Computed values

Formula  Space group  Case  Functional  Result
NiGeO3  Pmma  (201)-oriented surface, O-terminated, with O and O beneath, from the bulk band edges  r2SCAN+U  ionization potential (IP) 6.97 eV
hexagonal YPdAl  P-62m  (0001) surface, ending in Y3Pd over Pd2Al3  r2SCAN meta-GGA  WF 3.43 eV
gold niobium telluride Au3NbTe4  P-43m  Co_Nb  r2SCAN+rVV10 with HSE06 band edges  N_unpaired (q = -1) 5; N_unpaired (q = -3) 3
Cs3(B12H12)Cl  R-3m  (10-11) surface, ending in half a plane of Cs2Cl over H, from the bulk band edges  HSE06 hybrid DFT  electron affinity (EA) 0.02 eV
alpha-aluminium oxide  R-3c  Ga_Al–Mg_Al  HSE06 hybrid DFT  total spin moment for q = +1 2 μ_B; total spin moment for q = 0 1 μ_B; total spin moment for q = -1 0 μ_B
mercury cadmium telluride HgCdTe2  P-4m2  H_i, at the defect's most favorable μ limit  r2SCAN+rVV10 with HSE06 band edges  formation energy with the Fermi level at midgap 1.43 eV
Zr6CO  P-31c  (0001)-oriented surface, terminated by half a plane of O, with 3 Zr beneath  r2SCAN meta-GGA  directionally averaged tensile surface stress 1.2 N/m
Sr2CuInO3S  P4/nmm  (100)-oriented surface, Sr2CuInO3S-terminated, with Sr2CuInO3S beneath  r2SCAN meta-GGA  outward shift δz of outer Cu atoms with respect to mid-slab -0.58 Å; outward shift δz of outer In atoms with respect to mid-slab 0.04 Å; outward shift δz of outer S atoms with respect to mid-slab -0.01 Å
cadmium manganese chloride CdMn2Cl6  C2/m  -  r2SCAN+U+rVV10  layer strain upon isolation from the bulk -0.2 %; stacking period per layer in the parent crystal 5.82 Å; closest atomic contact between neighboring layers 3.59 Å
cobalt tantalum selenide CoTa2Se6  P-1  -  r2SCAN+rVV10  single-layer total magnetization 0.90 μB per formula unit; layer thickness between outermost atomic planes 3.77 Å; stacking period per layer in the parent crystal 6.28 Å; closest atomic contact between neighboring layers 3.50 Å
silver magnesium aluminum fluoride AgMgAlF6  P-31c  (0001)-oriented surface, terminated by half a plane of Ag, with 3 F beneath  r2SCAN meta-GGA  surface energy σ 0.39 J/m^2
Nb0.5Sc0.5B2  P6/mmm  random alloy  r2SCAN meta-GGA  enthalpy of mixing -120.2 meV/atom; Ω (regular solution model) -1.442 eV per shared site; crystal density 5.29 g/cc; relative volume deviation from Vegard's law -1.7 %